delta-AlO2H in No. 31 by r2SCAN meta-GGA -> density 3.53 g/cm³, energy above competing phases 26 meV/atom, cohesive energy 5.37 eV/atom [measured: density = 3.533 g/cm³ (δ)]
HfCo3Be2 in P6/mmm by DFT (PBE) -> magnetic moment 0.2 μB/atom